compound & symmetry & functional & result \\
\hline
monoclinic MgHg2Te3 & Cc & HSE06 & lattice parameter a 7.993 angstrom; unit-cell edge length b 13.84 angstrom; lattice parameter c 8.011 angstrom; calculated density 6.429 g/cm^3; mean NN distance 2.813 angstrom; interaxial angle β in the conventional cell 109.6 ° \\
tetragonal CaAu4Ag2 & I4/mmm & r2SCAN & volume per atom 19.6 Å^3/atom \\